{"compound": "In2Ga2NP2As", "space_group": "Pmm2, no. 25", "method": "rSCAN", "remark": "doubtful: it includes the strain energy of another functional's geometry", "excess enthalpy over a mechanical mixture of Pmm2 In4NP2As and Pmm2 Ga4NP2As [meV per atom]": 47.69}